crystal; space group; system; theory; remark; net magnetic moment [μB per atom]
K2PuCl6; C2/m; (110) surface, 17.6 Å film; BEEF-vdW; -; 0.44
Fe-Co compound FeCo₃; I4/mmm, #139; (1 0 0)-oriented surface, 5.2 Å film; HSE06; -; 2.20
rock-salt plutonium monoantimonide; -; (0 0 1)-oriented surface, 6.1 Å film; PBEsol+SOC; -; 2.35
magnesium manganese selenide (Mg₂MnSe₃); Imm2, #44; (1 0 0)-oriented surface, 6.3 Å film; r²SCAN; not the ground state; 0.83
rock-salt plutonium monobismuthide; -; -; LDA; not the ground state; 2.52
Fe-Ir-Rh compound FeIr₂Rh; -; (100) thin film, about 8 Å thick ({110} on the underlying tetragonal axes), with Cr for the outermost Fe; HSE06; -; 0.76
Rh3CoGa4; P4/mmm; (110) surface, 10.5 Å film; r²SCAN; doubtful; 0.04
Co3Ni; P63/mmc; -; HSE06; doubtful: the cells may be in different spin or electronic states, so their differences needn't come from the stated change; 1.54
Ti-Fe-Co-Ir compound Ti₃FeCoIr; I4/mmm, #139; -; r²SCAN; -; 0.28
Cr-Rh-Pt compound Cr₂Rh₃Pt₄; C2/m, #12; (0 0 1)-oriented surface, 22.9 Å film; r2SCAN+rVV10; "not the ground state; doubtful"; 0.37
copper gold oxide (CuAuO₂); P6₃/mmc, #194; (101̄0)-oriented surface, 10.3 Å film; PBEsol; -; 0.00
Zr-Ti-V-Ag compound Zr₃TiVAg; I4/mmm, #139; -; PBEsol+SOC; doubtful; 0.07
Fe-Ga-Al compound FeGa₂Al₆; -; (101̄0) thin film, about 12 Å thick (on the ordered crystal's own axes), with In for the outermost Al; PBEsol; -; 0.04
Co-Pd-Ni compound Co₃Pd₃Ni; R3m, #160; -; vdW-DF2; -; 0.94
TaCo5; Cmmm; (100) surface, 5.3 Å film; r2SCAN+rVV10; -; 1.24
Mn-V-Co-Ga compound MnV₂Co₄Ga; I4mm, #107; -; r²SCAN; -; 1.00
FeCoPd4Ni5; Cm; -; r2SCAN+rVV10; -; 0.92
Fe13InGa2; Amm2; -; r²SCAN; -; 2.14
Pd-Ni compound PdNi₄; C2/m, #12; (1 0 0)-oriented surface, 3.6 Å film; PBEsol; -; 0.66
Y-Ru-Co compound Y₂RuCo; Fm3̄m, #225; (1 1 0)-oriented surface, 7.1 Å film; WC; -; 0.26
Hf-Mn compound HfMn₂; P6₃/mmc, #194; -; PBEsol; doubtful; 0.22
yttrium palladium arsenide (YPdAs); -; (100) thin film, about 14 Å thick (on the ordered crystal's own axes), with Tb for the outermost Y; PBEsol; -; 0.48
neptunium diarsenide; P4/nmm, #129; (1 0 0)-oriented surface, 3.9 Å film; r²SCAN; -; 1.01
ScFe4P2; P42/mnm; (001) surface, 3.5 Å film; r²SCAN; -; 1.58